Crystal	Space group	Functional	E_VBM − E_VBM(opposite spin) [eV]	Opposite-spin conduction band edge above the CBM [eV]
Ac1 B2 Ce1 O6	C2/c, monoclinic	r2SCAN+U	2.50	0.71
Eu1 K2 Se5 Si1	P21/c, monoclinic	r2SCAN+rVV10	1.97	0.03
Eu6 O12 Te1	R-3, rhombohedral	r2SCAN meta-GGA	1.25	2.51
Au2 Ni1 O6 Tl1	C2/c, monoclinic	r2SCAN+U	0.05	1.01